Calculated properties

At the r2SCAN on r2SCAN+rVV10 geometries level, a vacuum-separated HfO2 (110) slab containing 6 cation planes and constructed from the tetragonal structure (space group P42/nmc) (top and bottom surfaces each with 1 H2O added per 26 Å², Miller indices of the 3.6 × 3.6 × 5.2 Å cell) (remark: not checked against measurements; it may have no barrier to the lower form; only metastable) shows a relative energy (references: bulk monoclinic P21/c and free H2O, 0 K) of 358.2 meV per cation. At the r2SCAN on r2SCAN+rVV10 geometries level, a vacuum-separated Hf0.5Zr0.5O2 (110) slab containing 8 cation planes and constructed from the tetragonal structure (space group P42/nmc) (3.6 x 3.6 x 5.2 Å reference cell for hkl, interleaved Hf and Zr planes, top and bottom surfaces each with 2 H2O adsorbed per 26 Å² cell) (remark: not checked against measurements; it may have no barrier to the lower form; only metastable) shows a relative energy (references: bulk monoclinic P21/c and free H2O, 0 K) of 58.0 meV per cation. At the r2SCAN on r2SCAN+rVV10 geometries level, a substrate-free ZrO2 film 8 cation layers thick, cut parallel to the (011) plane of the monoclinic P21/c crystal (38 Å² surface cell, 3 H2O added to each of the top and bottom faces) (remark: not checked against measurements) shows a relative energy (references: bulk monoclinic P21/c and free H2O, 0 K) of -69.5 meV per cation.